Computed values

α-gallium nitride, pair made of Li incorporated on the Ga sublattice and S incorporated on the N sublattice (Li_Ga–S_N), charge +1, spin 1, about Cs symmetry, nucleus: Li with 3 N at 1.88 to 2.13 Å, 1 S at 2.29 Å and 1 Ga at 2.69 Å, part of the defect, 2.12 Å from the atom with the most spin; PBEsol on HSE06 geometries; quadrupole coupling constant χ(⁷Li) 0.26 MHz; net spin within the atom's Voronoi cell 0.042 electrons